First-principles data

With r2SCAN meta-GGA, we obtain for TiCrH5 in Immm a N(E) within ~0.2 eV of EF of 0.237 states/eV per atom. With HISS+SOC, we obtain for V3In in Cmcm a N(E) within ~0.2 eV of EF of 0.278 states/eV per atom.